{"compound": "Mg2CdZnS4", "space_group": "Amm2", "method": "r²SCAN", "electron effective mass m* [m₀]": 0.23}
{"compound": "BaAgBiSe3", "space_group": "P21/m", "method": "mTASK", "electron effective mass m* [m₀]": 0.36}
{"compound": "Zn4SSeTe2", "space_group": "I-42m", "method": "HSE", "electron effective mass m* [m₀]": 0.15}
{"compound": "Na8Se3S", "space_group": "Pm-3m", "method": "GGA-PBEsol", "electron effective mass m* [m₀]": 0.24}
{"compound": "RbOsF6", "space_group": "R-3m", "method": "LDA", "remark": "doubtful", "electron effective mass m* [m₀]": 5.31}
{"compound": "MgCd2ZnTe4", "space_group": "P-42m", "method": "HSE", "electron effective mass m* [m₀]": 0.13}
{"compound": "BaSrBiSbO6", "space_group": "Cm", "method": "GGA-PBEsol", "electron effective mass m* [m₀]": 0.40}
{"compound": "MgHg3S3Te", "space_group": "Pmn21", "method": "GGA-PBEsol", "remark": "doubtful: the gap is so narrow that the bands may be inverted", "electron effective mass m* [m₀]": 0.04}